r2SCAN meta-GGA run on a-InGaZnO4, O atom (bonded to 1 In, 1 Ga and 2 Zn; 3.27 Å from the defect) at interstitial H (charge -1; as H on metal; nearest metals In at 1.9 Å, In at 1.9 Å, Ga at 2.8 Å, Ga at 2.8 Å and Zn at 3.2 Å) (remark: not checked against measurements; a learned potential made the glass; usually not the lowest form at this charge; includes a lasting rearrangement of the glass; without the cell's charged background, about 0.2 eV higher per unit of positive charge; with the core hole its sign may differ) finished: initial-state O 1s binding-energy shift (relative to its element's mean in the defect-free film) = -0.27 eV, initial-state O 1s binding-energy shift (relative to the same atom without the defect) = -0.18 eV
HSE06 hybrid DFT run on alpha-quartz SiO2 [P3221], Be on Si's site, net spin 1 μB at charge +1 and 0 μB at charge 0 (remark: the same atoms are lower as another defect; the spin is unsure) finished: mass-weighted displacement ΔQ between the charge states (+1/0) = 2.88 amu^½ Å, largest displacement of an atom between the charge states (+1/0) = 0.29 Å